Computed values

Task: estimate the r2SCAN meta-GGA result for MgFe4Al8 (I4/mmm).
Answer: absorption of a small sphere in water (400 to 700 nm) 14 μm²/μm³ and absorption of a small sphere in water (700 to 1350 nm) 5.5 μm²/μm³

Task: estimate the r2SCAN meta-GGA result for Y2ZnGa (P4/mmm).
Answer: electrons per atom (filled shells, Ga 4p) 2.5 and band centre from the Fermi level (filled shells, Ga 4p) -1.89 eV

Q: What does r2SCAN meta-GGA give for YPt7Sn2Ge2 (I4/mmm)?
A: The width of hyperbolic range is 0.00 eV and the mean interband ε2 from 800 to 2500 nm is 46.

Q: What does r2SCAN meta-GGA give for Ni2CoTa (No. 123)?
A: The elastic constant (C11) is 371 GPa, the elastic constant (C12) is 208 GPa, the elastic constant (C13) is 181 GPa, the elastic constant (C33) is 389 GPa, the elastic constant (C44) is 149 GPa and the elastic constant (C66) is 162 GPa.

Task: estimate the r2SCAN meta-GGA result for NbNaK2OF5 (No. 107).
Answer: net moment 0.00 μB/atom

Q: What does r2SCAN+rVV10 give for ZnFrBr3 (No. 12)?
A: The electrons per atom (filled shells, Zn 3d) is 10, the band centre from the valence band top (filled shells, Zn 3d) is -5.43 eV, the electrons per atom (filled shells, Br 4p) is 5.7 and the band centre from the valence band top (filled shells, Br 4p) is -1.22 eV.

Task: estimate the r2SCAN meta-GGA result for TiPt6Al (P4/mmm).
Answer: mean Bader charge (Ti) 1.70 e, mean Bader charge (Pt) -0.64 e and mean Bader charge (Al) 2.12 e

Q: What does r2SCAN+U+rVV10 give for C12H20N2NiO12 (No. 2)?
A: The mean Bader basin volume (N) is 13.6 Å³, the mean Bader basin volume (H) is 2.8 Å³, the mean Bader basin volume (Ni) is 8.8 Å³, the mean Bader basin volume (C) is 8.3 Å³ and the mean Bader basin volume (O) is 16.5 Å³.

Q: What does r2SCAN meta-GGA give for Zr4YN6 (No. 63)?
A: The daylight through a 10 nm film is 83 %, the width of hyperbolic range is 0.40 eV and the mean interband ε2 from 800 to 2500 nm is 8.8.

Task: estimate the r2SCAN + spin-orbit coupling result for C8H16O4 (No. 79).
Answer: valence spin splitting 0.00 meV and conduction spin splitting 0.00 meV

Task: estimate the HSE06 hybrid DFT result for PbRb2S2 (No. 14).
Answer: calculated least direct gap 2.23 eV, calculated band gap with spin-orbit coupling 2.08 eV and calculated least direct gap with spin-orbit coupling 2.08 eV

Task: estimate the r2SCAN meta-GGA result for CsCl-type TcTi.
Answer: states at the Fermi level per eV per atom of its element (Ti 3d) 0.59 and states at the Fermi level per eV per atom of its element (Tc 4d) 0.67

Task: estimate the r2SCAN shifted to the HSE06 gap result for Ga4Sc2Ba6O15 (No. 13).
Answer: refractive index at 589 nm (at 34° from a) 1.92, refractive index at 589 nm (along b) 1.93 and refractive index at 589 nm (at 32° from c) 1.95

Q: What does r2SCAN+U give for MnGa2O4 (I-4)?
A: The distance to the next valence band of its spin is 0.58 eV.

Task: estimate the r2SCAN meta-GGA result for AuLuSi (No. 187).
Answer: mean Bader charge (Lu) 1.72 e, mean Bader charge (Au) -1.50 e and mean Bader charge (Si) -0.22 e

Q: What does r2SCAN+rVV10 give for ZnCs2Br4 (No. 62)?
A: The mean electron mass is 0.38 m_e.

Task: estimate the r2SCAN+rVV10 result for AgS2O6F2 (No. 2).
Answer: electrons per atom (filled shells, F 2p) 5.4 and band centre from the valence band top (filled shells, F 2p) -5.31 eV

Task: estimate the r2SCAN+rVV10 result for AuY6Te3Se2 (No. 12).
Answer: shear modulus 39.7 GPa, Young's modulus 99.3 GPa, Poisson ratio 0.25, density 6.53 g/cm³, hydrostatic bulk modulus 66.0 GPa and universal anisotropy index 1.1

Task: estimate the r2SCAN meta-GGA result for MoZrGe (No. 62).
Answer: bulk modulus 179 GPa

Q: What does r2SCAN meta-GGA give for SrPdAgSb2 (P4/nmm)?
A: The colour CIELAB (L*) is 60, the colour CIELAB (a*) is 10, the colour CIELAB (b*) is -10 and the colour CIELAB (C*) is 14.

Task: estimate the r2SCAN meta-GGA result for Zn4PtPd3 (No. 47).
Answer: mean Bader charge (Pd) -0.45 e, mean Bader charge (Pt) -0.78 e and mean Bader charge (Zn) 0.53 e

Q: What does r2SCAN+rVV10 give for La4PSe3 (No. 139)?
A: The states at the Fermi level is 0.48 per eV per atom.

Task: estimate the r2SCAN meta-GGA result for PaAgNa2S4 (No. 10).
Answer: hole mass (at 3° from a) 0.51 m_e, hole mass (along b) 1.1 m_e and hole mass (at 3° from the normal to the ab plane) 5.4 m_e

Task: estimate the r2SCAN meta-GGA result for RhMg3Sc4 (No. 123).
Answer: interband ε2 (0.5 eV) 59, interband ε2 (0.75 eV) 33, interband ε2 (1 eV) 26, interband ε2 (1.25 eV) 21, interband ε2 (1.5 eV) 17 and interband ε2 (2 eV) 12